hexagonal Ti$_2$PtCuGa$_2$ in No. 187 / r²SCAN / unscreened Drude plasma energy 3.76 eV / smallest principal Drude plasma energy ħω_p 3.04 eV / lowest plasmon excitation energy 15.45 eV / total solar absorptance of an opaque surface 47 % / T$_{lum}$ (film thickness 10 nm) 25 % / width of the energy range where the principal components of Re ε differ in sign 0.00 eV
monoclinic NaBe$_2$AsH$_2$ in No. 11 / r2SCAN+SOC / spin-orbit-induced spin splitting in the valence band 0.00 meV / valence-band linear Rashba/Dresselhaus spin-splitting coefficient 0.00 eV Å / spin splitting of the conduction band 0.00 meV / spin-splitting coefficient α$_{CB}$ 0.00 eV Å
monoclinic SnIrS$_3$ in No. 11 / r2SCAN+rVV10 / average partial charge on tin by Bader partitioning 1.24 e / average partial charge on iridium by Bader partitioning 0.58 e / average partial charge on sulfur by Bader partitioning -0.61 e
monoclinic NdGaGe$_2$O$_7$ in No. 14 / r²SCAN (remark: 4f levels left out) / hydrostatic pressure coefficient of the energy gap 42.5 meV/GPa / calculated band gap volume deformation potential -6.09 eV / calculated change in the smallest direct energy gap per unit volumetric strain -5.64 eV / bulk modulus 143 GPa
C11H15N5OS2 in P-1 / r2SCAN+rVV10 / conduction-band effective mass at 16° from [1−11] 16 m_0 / conduction-band effective mass at 12° from [11−1] 22 m_0
monoclinic CsLiCeTe$_3$ in No. 11 / r2SCAN+rVV10 / minimum Li–Te interatomic distance 2.77 angstrom / minimum Ce–Te interatomic distance 2.99 angstrom / minimum Cs–Te interatomic distance 3.85 angstrom
monoclinic HfTi$_2$Ni$_4$As$_4$ in No. 6 / r²SCAN / minimum Ni–As interatomic distance 2.34 angstrom / minimum Ti–As interatomic distance 2.49 angstrom / minimum Hf–As interatomic distance 2.68 angstrom
Gd2RhAl3 in P63/mmc / r²SCAN / average atomic basin volume of gadolinium from Bader analysis 18.6 Å3 / average atomic basin volume of rhodium from Bader analysis 30.1 Å3 / average atomic basin volume of aluminum from Bader analysis 16.4 Å3